Simulation summary

Formula; Symmetry; Theory; Result
VPt; Pmma; r2SCAN meta-GGA; "average volume of vanadium atoms by Bader partitioning 9.8 Å³; average volume of platinum atoms by Bader partitioning 18.8 Å³"
Mn₂Ir₅GaB₂; P4/mbm; r2SCAN meta-GGA; cell volume per atom 12.7 Å³/atom